formula  case  functional  remark  result
bare copper(100)  aniline adsorbed, 1.01 nm² supercell  r2SCAN+rVV10  -  supercell dipole moment change due to adsorption, positive when the positive end points to the vacuum 0.77 e Å; ΔWF upon adsorption -1.41 eV; zero-point vibrational energy correction to E_ads -0.03 eV; harmonic adsorption entropy at 250 °C and 1 bar -182 J/(mol K)
amorphous Si3N4 with 4.3 NH2 and 4.3 NH per nm²  thiophene adsorbed, 1.16 nm² cell  r2SCAN+rVV10  one patch of a glass that a learned potential made; the slab has a lower form  supercell dipole moment change due to adsorption, positive when the positive end points to the vacuum -0.04 e Å; zero-point vibrational energy correction to E_ads 0.02 eV; harmonic adsorption entropy at 250 °C and 1 bar -143 J/(mol K)